Calculated properties

wurtzite GaN (P63mc), In on Ga's site next to Li on Ga's site, charge 0, spin 1, about C1 symmetry, nucleus: Ga with 4 N at 1.92 to 1.95 Å, 1.95 Å from the atom with the most spin by DD-PBE0 on HSE06 geometries -> ⁶⁹Ga quadrupole coupling constant 12.8 MHz, net spin within the atom's Voronoi cell -0.005 electrons
β-Ga₂O₃ (#12), Li-on-Ga substitution adjacent to a Si-on-Ga substitution, charge 0, spin 1/2, on the Ga site with 4 O at a mean 1.84 Å and the Ga site with 4 O at a mean 1.84 Å, about C1 symmetry, nucleus: Ga with 4 O at 1.83 to 1.86 Å, 3.3 Å from the atom with the most spin by PBEsol on HSE06 geometries -> ⁶⁹Ga quadrupole coupling constant 16.2 MHz, net spin within the atom's Voronoi cell -0.001 electrons